{"formula": "interface model of orthorhombic Hf0.5Zr0.5O2(100) on a-SiO2", "case": "Zr atom (bonded to 2 H at 1.89 to 1.91 Å and 6 O at 2.06 to 2.42 Å; bonded to the added H; 1.5 Å into the orthorhombic Hf0.5Zr0.5O2 from the interface) at an O vacancy with added 2 H (charge 0; 0.9 Å into the orthorhombic Hf0.5Zr0.5O2 from the interface) in a stack", "xc": "HSE", "remark": "one small model of the interface; the alloy is an ordered stand-in", "ground-state intrinsic atomic orbital charge q_IAO of Zr [e]": 1.44}